Calculated properties

* silicon at the coincidence-lattice interface of rhodium (111) with the nitrogen-terminated (0001) face of WC-type TaN, solute at its lowest-energy site, one per 1.00 nm², with TaN strained 1.5% and 1.5% to fit a 16:13 surface-cell match at 13.9° rotation: r²SCAN (remark: an idealized interface, with no sites tried inside the TaN) minimum Si-N distance from the solute 1.80 angstrom, net atomic charge of the Si solute (Bader) 1.24 e, site volume of the Si solute from Voronoi tessellation 12.2 Å³